Computed values

| Crystal | Symmetry | Case | Method | Result |
|---|---|---|---|---|
| Hf3ZrAl4N8 | P-3m1 | - | DFT (PBEsol) | mean density of states in a window of roughly ±0.4 eV centred on E_F 0.225 states/eV per atom |
| CdGa2S4 | Fd-3m, cubic | Sb incorporated on the Cd sublattice (SbCd), x_Sb = 12.5% | r2SCAN meta-GGA | lattice parameter a 10.47 Å; ⟨d_NN⟩ (dopant site, 4-fold coordination) 2.597 Å; relative change in mean atomic volume 1.296 % |